Simulation summary

With HSE06, we obtain for Rb2HfCl4Br2 (space group C2/m) an average of the 12 shortest interatomic distances from the Rb site of 3.733 Å.